DFT results

formula  space group  functional  remark  result  measured
AuGeSb2Se5  P2/m  r2SCAN+rVV10  without LO-TO splitting  highest zone-center phonon frequency 241 cm-1  -
NaCl-type TlBr  -  r2SCAN  without LO-TO splitting  highest zone-center phonon frequency 56 cm-1  TlBr (Pm-3m): zone-centre TO phonon 43 cm⁻¹ (table mostly at 300 K)
GaSe  C2/m  r2SCAN+rVV10 with independent particles and HSE06's gap, where absorption reaches 1 per μm  -  photon energy at which absorption reaches 1 per μm 2.34 eV  -
TlBrO3  R3m  HSE06  -  theoretical least direct gap 5.19 eV  -
MoO2Cl2·H2O  Pmn21  r2SCAN+rVV10  -  density 3.00 g/cm³; energy above competing phases -5 meV/atom; cohesive energy 4.18 eV/atom  -
TiO2  Pmmn  r2SCAN+D4  without LO-TO splitting  highest zone-center phonon frequency 717 cm-1  TiO2 (rutile, P42/mnm): highest zone-centre phonon 826 cm⁻¹ (single crystal, B2g mode)
ScHfOs2  Fm-3m  PBEsol  -  density 15.32 g/cm³; states at Fermi level 0.63 per eV per atom  -
Ba5Ac2Nb16O40  P2/m  r2SCAN  -  formation energy -3.01 eV/atom  -